We ran the study of a defect (r2SCAN+rVV10, along one configuration coordinate) on a Pd(Ag) center in AgSbS (Pnma, No. 62) and found that its room-temperature spectral width of the acceptor emission is 0.13 eV.
When a P(S) center in NaLi2AlS3 (Pnma, No. 62) is calculated with the study of a defect (r2SCAN, along one configuration coordinate), the room-temperature spectral width of the acceptor emission is 0.50 eV and the Huang-Rhys factor of the defect is 16.2.